DFT results

| Crystal | Symmetry | Functional | Result |
|---|---|---|---|
| ZnC2H6 | P21/c | r²SCAN+rVV10 | Pugh ratio (K/G) 2.07; P-wave velocity VP 3.04 km s⁻¹; S-wave velocity VS 1.65 km s⁻¹; average acoustic velocity 1.84 km s⁻¹; Debye characteristic temperature 262 K; minimum lattice thermal conductivity κ_min 0.80 W/(m K) |
| Sc5MgGa4 | P4/mmm | r²SCAN | real part ε1 of the complex permittivity for 633 nm light -3.0; ε2 at 633 nm 25 |